DFT results

DFT (r2SCAN) run on Lu2Y2Ge3 in I213 finished: V/N = 23.7 A^3/atom
r2SCAN+U run on Li15CuNi4(PO4)8 in P1 finished: compression modulus = 57 GPa
DFT (r2SCAN) run on ThP2O7 in Pa-3 finished: density ρ = 3.72 g/cm³, E_hull (compound itself excluded from the hull) = 19 meV/atom, energy of cohesion = 6.23 eV atom⁻¹ [experimental value: density = 4.06 g/cm³ (α, cubic, powder)]
DFT (r2SCAN) run on Ca11ZrC24 in P-1 finished: magnetic moment = 0.00 μ_B/atom
r2SCAN+U run on PdIn11W12O48 in Cm (remark: the magnetic order is undecided) finished: magnetic moment = 0.15 μ_B/atom
derived from HSE06, and from the study of self-trapping (r2SCAN+rVV10, with the carrier's self-interaction removed), with any spin-orbit correction run on K5In(CN2)3 in P1 finished: calculated bandgap with any SOC correction, minus the depth of the hole polaron level = 1.82 eV
DFT (r2SCAN) run on ZrAl2 in Fd-3m finished: density ρ = 4.57 g/cm³, E_hull (compound itself excluded from the hull) = -53 meV/atom, energy of cohesion = 4.90 eV atom⁻¹, density of states at the Fermi level = 0.21 per eV per atom [experimental value: ZrAl2 (C14, MgZn2 type Laves phase, P63/mmc): density = 4.56 g/cm³ (calculated from X-ray cell)]
r2SCAN+rVV10 run on Cs3AgTe in Pnma finished: compression modulus = 9 GPa
RPBE run on Zr2SiAsSe2 in P-4m2, (001) surface, slab: large finished: RPBE adsorption energy of H = 0.77 eV, RPBE adsorption energy of O = 0.96 eV, RPBE adsorption energy difference E_ads(H) − E_ads(O) = -0.19 eV
DFT (r2SCAN) run on Ni21Cd5In9Sb7 in P3 finished: density ρ = 9.47 g/cm³, E_hull (compound itself excluded from the hull) = 184 meV/atom, energy of cohesion = 3.40 eV atom⁻¹, density of states at the Fermi level = 0.33 per eV per atom
r2SCAN+rVV10 run on Hf9PdZn3Pb in Amm2 finished: density ρ = 12.46 g/cm³, E_hull (compound itself excluded from the hull) = 31 meV/atom, energy of cohesion = 5.45 eV atom⁻¹, density of states at the Fermi level = 0.63 per eV per atom
DFT (r2SCAN) run on ThPt3 in P63/mmc finished: magnetic moment = 0.00 μ_B/atom